r²SCAN shifted to the HSE06 gap gives NpDy₂N₄ in Pbam a na(589 nm) of 2.85, a refractive index along the b axis at 589 nm of 2.90 and an index of refraction for c-polarized light (589 nm) of 2.86.

r²SCAN shifted to the HSE06 gap predicts that Li2AgRhCl6 in R3 has an index of refraction at 589 nm for light polarized perpendicular to the c-axis of 2.22 and an index of refraction for c-polarized light (589 nm) of 2.26.

r²SCAN+rVV10 shifted to the HSE06 gap gives ZnCaBr₄ in Cmcm a na(589 nm) of 1.84, a refractive index along the b axis at 589 nm of 1.86 and an index of refraction for c-polarized light (589 nm) of 1.89.

r²SCAN shifted to the HSE06 gap gives NpAcN₃ in R-3c an index of refraction at 589 nm for light polarized perpendicular to the c-axis of 3.86 and an index of refraction for c-polarized light (589 nm) of 3.79.

r²SCAN shifted to the HSE06 gap predicts that GdY(PO4)2 in I-4m2 has an index of refraction at 589 nm for light polarized perpendicular to the c-axis of 1.68 and an index of refraction for c-polarized light (589 nm) of 1.75.

r²SCAN+rVV10 shifted to the HSE06 gap gives C10H22 in P-1 a RI at 589 nm (12° from the c axis) of 1.58, a RI at 589 nm (vibration direction 35° from a) of 1.59 and a refractive index n at 43° from [010] (λ = 589 nm) of 1.60.

r²SCAN shifted to the HSE06 gap gives Ba4ZnPu3O12 in P-1 a refractive index n at 53° from [010] (λ = 589 nm) of 2.12, a RI at 589 nm (46° from the c axis) of 2.30 and a RI at 589 nm (vibration direction 44° from a) of 2.32.

r²SCAN shifted to the HSE06 gap gives Ag₂SrSe₂ in R-3m an index of refraction at 589 nm for light polarized perpendicular to the c-axis of 2.86 and an index of refraction for c-polarized light (589 nm) of 2.71.

r²SCAN shifted to the HSE06 gap gives Ag4TeO5 in I4/m an index of refraction at 589 nm for light polarized perpendicular to the c-axis of 2.87 and an index of refraction for c-polarized light (589 nm) of 2.25.

r²SCAN+rVV10 shifted to the HSE06 gap predicts that C9H10EuN3O9 in P-1 has a RI at 589 nm (vibration direction 46° from a) of 1.54, a RI at 589 nm (20° from the c axis) of 1.79 and a RI at 589 nm (vibration direction 56° from a) of 1.87.

r²SCAN+rVV10 shifted to the HSE06 gap predicts that C₁₆H₁₅N₃O₆ in P1 has a RI at 589 nm (vibration direction 47° from a) of 1.55, a refractive index n at 38° from [010] (λ = 589 nm) of 2.23 and a RI at 589 nm (43° from the c axis) of 2.52.

r²SCAN shifted to the HSE06 gap predicts that TlAcUO6 in P-31c has an index of refraction at 589 nm for light polarized perpendicular to the c-axis of 2.14 and an index of refraction for c-polarized light (589 nm) of 2.05.

r²SCAN+rVV10 shifted to the HSE06 gap gives PdHgSe₂ in C2/m a RI at 589 nm (vibration direction 4° from a) of 4.23, a refractive index along the b axis at 589 nm of 4.35 and a refractive index (589 nm, nearly ⊥ ab plane) of 5.36.

r²SCAN+rVV10 shifted to the HSE06 gap gives Al2S2BrCl in Cm a RI at 589 nm (56° from the c axis) of 1.92, a refractive index along the b axis at 589 nm of 1.98 and a RI at 589 nm (vibration direction 29° from a) of 2.01.

r²SCAN+U shifted to the HSE06 gap gives Zn2Cr2O7 in Cm a refractive index along the b axis at 589 nm of 2.44, a RI at 589 nm (27° from the c axis) of 2.48 and a RI at 589 nm (vibration direction 10° from a) of 2.65.

r²SCAN shifted to the HSE06 gap gives BaFe2OS2 in Pmmn a na(589 nm) of 2.81, a refractive index along the b axis at 589 nm of 2.46 and an index of refraction for c-polarized light (589 nm) of 2.63.

r²SCAN shifted to the HSE06 gap + SOC gives TlRb₄Cl₅ in I4/m an index of refraction at 589 nm for light polarized perpendicular to the c-axis of 1.69 and an index of refraction for c-polarized light (589 nm) of 1.71.

r²SCAN+U shifted to the HSE06 gap gives Zn2CoAsO6 in C2/c an index of refraction for 589 nm light polarized perpendicular to the bc-plane of 2.03, a refractive index along the b axis at 589 nm of 2.14 and an index of refraction for c-polarized light (589 nm) of 2.18.

r²SCAN+rVV10 shifted to the HSE06 gap predicts that C₁₁H₁₀Cu₂I₂N₂S in P-1 has a RI at 589 nm (35° from the c axis) of 1.86, a refractive index n at 34° from [010] (λ = 589 nm) of 2.10 and a RI at 589 nm (vibration direction 11° from a) of 2.26.

r²SCAN+rVV10 shifted to the HSE06 gap gives AuYCaTe₂Se in Cmcm a na(589 nm) of 3.71, a refractive index along the b axis at 589 nm of 3.77 and an index of refraction for c-polarized light (589 nm) of 3.54.

r²SCAN shifted to the HSE06 gap predicts that La₂LiHO₃ in Immm has a na(589 nm) of 2.19, a refractive index along the b axis at 589 nm of 2.14 and an index of refraction for c-polarized light (589 nm) of 2.26.

r²SCAN+rVV10 shifted to the HSE06 gap gives ScHgTlBr₆ in P312 an index of refraction at 589 nm for light polarized perpendicular to the c-axis of 2.21 and an index of refraction for c-polarized light (589 nm) of 2.15.

r²SCAN+rVV10 shifted to the HSE06 gap predicts that (H5O2)2(SO4) in P-421c has an index of refraction at 589 nm for light polarized perpendicular to the c-axis of 1.49 and an index of refraction for c-polarized light (589 nm) of 1.45.

r²SCAN+rVV10 shifted to the HSE06 gap predicts that C₁₆H₂₀Mo₆N₆O₂₂Zn in P-1 has a RI at 589 nm (vibration direction 35° from a) of 1.93, a refractive index n at 50° from [010] (λ = 589 nm) of 2.14 and a RI at 589 nm (26° from the c axis) of 2.24.

r²SCAN shifted to the HSE06 gap gives K2VS2F in P-3m1 an index of refraction at 589 nm for light polarized perpendicular to the c-axis of 3.46 and an index of refraction for c-polarized light (589 nm) of 2.05.

r²SCAN+rVV10 shifted to the HSE06 gap predicts that CuCsBrCl in Cmcm has a na(589 nm) of 1.91, a refractive index along the b axis at 589 nm of 1.86 and an index of refraction for c-polarized light (589 nm) of 1.84.

r²SCAN+U+rVV10 shifted to the HSE06 gap gives TiTl₃Cl₆ in P2₁/c a n(589 nm, E ⊥ ab) of 2.07, a na(589 nm) of 2.08 and a refractive index along the b axis at 589 nm of 2.11.

r²SCAN+rVV10 shifted to the HSE06 gap predicts that indium sesquiselenide in P-3m1 has an index of refraction at 589 nm for light polarized perpendicular to the c-axis of 3.32 and an index of refraction for c-polarized light (589 nm) of 3.43.

r²SCAN shifted to the HSE06 gap predicts that InTlGeF₆ in P3m1 has an index of refraction at 589 nm for light polarized perpendicular to the c-axis of 1.80 and an index of refraction for c-polarized light (589 nm) of 1.78.

r²SCAN+U shifted to the HSE06 gap gives InCo₄O₈ in Cm a RI at 589 nm (vibration direction 4° from a) of 2.68, a refractive index along the b axis at 589 nm of 2.68 and a refractive index (589 nm, nearly ⊥ ab plane) of 2.93.

r²SCAN+U shifted to the HSE06 gap gives K₆Na₂MnW₆O₂₄·12H₂O in R-3m an index of refraction at 589 nm for light polarized perpendicular to the c-axis of 1.77 and an index of refraction for c-polarized light (589 nm) of 1.76.

r²SCAN shifted to the HSE06 gap predicts that Zr₂ON₂ in P1 has a refractive index n at 49° from [010] (λ = 589 nm) of 2.67, a RI at 589 nm (vibration direction 34° from a) of 2.71 and an index of refraction at 589 nm for light polarized almost perpendicular to the ac-plane of 2.72.